According to r2SCAN, Mg₂Sn₂As₃ (112̄0) in #160 (thickness t = 8.1 Å) has an ionisation energy of 4.48 eV.
According to r2SCAN+D3(BJ), CdGeI₆ in #149 (remark: doubtful: it includes the strain energy of another functional's geometry) has an enthalpy of formation of -0.58 eV per atom.
According to LDA, a neutral Sn vacancy (site 5 of 5) in SiSn in Cm (30-atom cell, Sn-rich) (remark: doubtful: it includes the strain energy of another functional's geometry) has a formation enthalpy of 0.65 eV.
According to SevenNet-l3i5 (machine-learned potential), Co₃Ni₃Sn₄Te₂S₂ in #8 (remark: doubtful: it relaxed to a cell whose proportions differ from the given one's by over 8%) has a V/N of 18.3 A^3/atom.